First-principles data

optB88-vdW predicts that the IrCu3 (10-10) surface (P63/mmc) (4.5 Å thick film) has a density of states within about 0.2 eV of the Fermi energy of 0.839 states/eV per atom.

DFT (PBEsol) gives the MnRhCoZn (1 1 0) surface (F-43m) (4.1 Å thick film) a net magnetization of 1.43 μB/atom.